Computed values

| Crystal | Space group | System | Theory | E_ads(H₂O) from MLIP relaxation [eV] | E_ads(NH₃) from MLIP relaxation [eV] | H₂O adsorption energy minus NH₃ adsorption energy, relaxed and evaluated with a machine-learned interatomic potential [eV] |
|---|---|---|---|---|---|---|
| W₂Ni₉Pt(116) | I4/mmm, tetragonal | slab: large | PET-MAD, on a structure that it relaxed and DFT didn't | -0.67 | -1.20 | 0.52 |